DFT results

crystal, system, method, remark, total electron ionization cross section at 10 eV [Å²], total electron ionization cross section at 12 eV [Å²], total electron ionization cross section at 15 eV [Å²], total electron ionization cross section at 20 eV [Å²], total electron ionization cross section at 30 eV [Å²], total electron ionization cross section at 50 eV [Å²]
gaseous GaMe2(GeH3), name: (germyl)dimethylgallium, binary-encounter-Bethe (BEB) theory on Hartree-Fock orbitals with an ωB97M-V threshold, not checked against measurements, 0.200, 0.766, 2.31, 5.73, 10.2, 13.3